- CoAl4B2O10 (P21/c): r²SCAN+U band gap pressure coefficient -7.1 meV/GPa, theoretical volume deformation potential of the band gap aV 1.64 eV, theoretical direct band gap deformation potential ∂Eg,dir/∂ln V 0.99 eV, logarithmic volume derivative of the magnetic moment 0.00, bulk modulus 232 GPa
- Ba8Pt4Sc3O18 (Pm-3m): r2SCAN meta-GGA modulus of rigidity (G) 55.1 GPa, Young modulus 142 GPa, ν 0.29, volumetric mass density 6.98 g/cm3, bulk modulus 114 GPa, A^U 0.23
- MgTi2Pt2CuZn2 (P-4m2): r2SCAN meta-GGA real part of the dielectric function at 633 nm 2.6, imaginary relative permittivity (2nk) at 633 nm 30
- skippenite (Bi2TeSe2): r²SCAN+rVV10 Pugh's ratio B/G 1.67, speed of sound (longitudinal) 2.80 km/s, shear-wave speed cs 1.61 km/s, average sound velocity 1.79 km/s, Debye temperature (ΘD) 170 K, amorphous limit of the lattice thermal conductivity 0.34 W/mK
- La3Fe2Si7 (Cmmm): r2SCAN meta-GGA average volume per atom 18.9 Å³ per atom
- Ca5Nb4O15 (P-3m1): r2SCAN meta-GGA VB1–VB2 splitting 0.00 eV
- CuAlSeS (I2_12_12_1): r2SCAN meta-GGA Cu 3d orbital occupancy per atom 9.8, DOS-weighted average of E − E_VBM over occupied Cu 3d states -1.55 eV, Al 3p orbital occupancy per atom 1.6, Se 4p orbital occupancy per atom 4.8, DOS-weighted average of E − E_VBM over occupied Se 4p states -3.67 eV, S 3p orbital occupancy per atom 4.8
- V4AuC2S (P-6m2): r2SCAN meta-GGA Fermi-level density of states 0.73 per eV per atom
- Li3BiO4 (P4_2/mnm): r2SCAN meta-GGA ⟨q_Bader⟩(Li) 0.90 e, ⟨q_Bader⟩(Bi) 2.58 e, ⟨q_Bader⟩(O) -1.32 e
- YCrO4F (C2/m): r2SCAN meta-GGA mean Bader atomic volume of yttrium 11.9 Å^3, mean Bader atomic volume of chromium 7.2 Å^3, mean Bader atomic volume of oxygen 16.1 Å^3, mean Bader atomic volume of fluorine 16.0 Å^3
- Sc2Mn4Si3C3 (C2/c): r2SCAN meta-GGA Sc 3d orbital occupancy per atom 2.0, centre of gravity of the occupied Sc 3d states with respect to the Fermi energy -3.07 eV, Mn 3d orbital occupancy per atom 5.8, centre of gravity of the occupied Mn 3d states with respect to the Fermi energy -2.87 eV, Si 3p orbital occupancy per atom 3.0, C 2p orbital occupancy per atom 3.4
- BaAg2F4 (I4_1/a): r2SCAN meta-GGA energy above hull (E_hull) 46 meV/atom, cohesive energy of the solid 4.02 eV per atom, volumetric mass density 5.79 g/cm3